Calculated properties

Mo at the Σ5 (310)[001] symmetric tilt grain boundary in fcc Cu, substituting on the most open Cu site, one solute atom per 0.81 nm² by r²SCAN (remark: this method missed its lab check) → E_seg relative to a substitutional site in bulk Cu (negative if bound) -0.82 eV
Si at the coincidence interface of Cu(111) with O-terminated α-quartz SiO2(0001), one solute atom per 0.66 nm², matched at 4:1 surface cells, rotated by 0°, SiO2 strained by 2.8% and 2.8% by RPBE (remark: not checked against measurements; an idealized interface, with no sites tried inside the SiO2) → minimum segregation energy over all sites, relative to a substitutional site in bulk Cu (negative if bound) -1.65 eV
Bi at the Cu(111)/TiN(111) coincidence interface with N-terminated TiN, interfacial solute density of one atom per 0.66 nm², 4:3 surface cells in coincidence at 30°, TiN side strained by -2.4% and -2.4% by RPBE (remark: not checked against measurements; an idealized interface, with no sites tried inside the TiN) → minimum segregation energy over all sites, relative to a substitutional site in bulk Cu (negative if bound) 0.05 eV
Ag at the coincidence interface of Cu(111) with Ta-terminated WC-type TaN(0001), most stable interstitial site, one solute atom per 0.66 nm², matched at 4:3 surface cells, rotated by 30°, TaN strained by -0.6% and -0.6% by r²SCAN (remark: not checked against measurements; an idealized interface, with no sites tried inside the TaN) → E_seg relative to a substitutional site in bulk Cu (negative if bound) 1.36 eV
Al at the coincidence interface of Cu(111) with Ru(0001), one solute atom per 0.72 nm², matched at 13:12 surface cells, rotated by 16.1°, Ru strained by -2.7% and -2.7% by RPBE (remark: not checked against measurements; an idealized interface, with no sites tried inside the Ru) → minimum segregation energy over all sites, relative to a substitutional site in bulk Cu (negative if bound) -0.37 eV
Cl-doped Cu(111)/bcc Ta(110) coincidence interface, substituting on the most compressed Cu site, one solute atom per 0.78 nm², matched at 14:10 surface cells, rotated by 10.2°, Ta strained by 3.1% and -2.7% by r²SCAN (remark: not checked against measurements; an idealized interface, with no sites tried inside the Ta) → E_seg relative to a substitutional site in bulk Cu (negative if bound) -0.02 eV
Mo segregant at the coincidence interface between Cu(111) and β-Si₃N₄(0001), substituting on the most compressed Cu site, one solute atom per 0.50 nm², matched at 9:1 surface cells, rotated by 0°, Si₃N₄ strained by -0.3% and -0.3% by r²SCAN (remark: not checked against measurements; an idealized interface, with no sites tried inside the Si3N4) → E_seg relative to a substitutional site in bulk Cu (negative if bound) 0.09 eV
Cl at the Cu(111)/N-terminated wurtzite AlN(0001̄) coincidence interface, interfacial solute density of one atom per 0.72 nm², 13:9 surface cells in coincidence at 13.9°, AlN side strained by -2.2% and -2.2% by RPBE (remark: not checked against measurements; an idealized interface, with no sites tried inside the AlN) → minimum segregation energy over all sites, relative to a substitutional site in bulk Cu (negative if bound) -1.21 eV